Calculated properties

1. PtAlO4 in Cmmm: DFT (r2SCAN) volume 9.9 Å³/atom
2. PtMnO$_2$ in R-3m, No. 166: SevenNet-0 (machine-learned potential) volume 12.1 Å³/atom
3. Sr$_2$CaNP in Imma, No. 74: SevenNet-0+D3(BJ) (machine-learned potential) volume 23.3 Å³/atom
4. Sc$_5$Co$_4$Pb in P4/mmm, No. 123: DFT (r2SCAN) (remark: doubtful) volume 17.4 Å³/atom